Compound & Symmetry & Case & Theory & Result \\
\hline
K6CdO4 & P63mc & (11-20) slab, top layer K (out of KO), then O (out of KO) and K & r²SCAN & Δz of surface K (positive away from the slab center) -0.08 Å \\
ScHf2Zr3N6 & C2/m & (131) slab, top layer ScHf2Zr3N6, then ScHf2Zr3N6 & r²SCAN & Δz of surface N (positive away from the slab center) 0.04 Å; Δz of surface Zr (positive away from the slab center) -0.11 Å; Δz of surface Hf (positive away from the slab center) -0.12 Å; Δz of surface Sc (positive away from the slab center) -0.06 Å \\
Sr10Al4Si6O & Immm & (001) slab, top layer 2 Sr, then Sr & r²SCAN & Δz of surface Sr (positive away from the slab center) 0.01 Å \\
β-Mn3Al9Si & - & (10-10) slab, top layer 2 Al, then 2 Al and Mn & r²SCAN & Δz of surface Al (positive away from the slab center) -0.02 Å \\